## CuAlO2, doped with 10^19.3 cm⁻³ Mg, grown at 700 °C with anion share 1 and copper share 0
VASP (PBEsol) results
remark: a lower limit
base-10 logarithm of the equilibrium solubility in cm⁻³: 21.50

## CuGaO2 doped to 10^20.45 cm⁻³ with magnesium and prepared at a growth temperature of 1100 °C, a copper share of 1 and an anion share of 0.66
Our DFT code (r²SCAN) results
remark: a lower limit
base-10 logarithm of the equilibrium solubility in cm⁻³: 21.50